| Compound | Symmetry | Case | Method | Computed Eg [eV] |
|---|---|---|---|---|
| Ba₂HgFeS₄ (barium mercury iron sulfide) | P4/mmm, No. 123 | +1% biaxial strain in (110), no Poisson relaxation | HSEsol | 0.00 |
| VTi3Si2Ge2 | Pm | - | DFT (PBEsol) | 0.00 |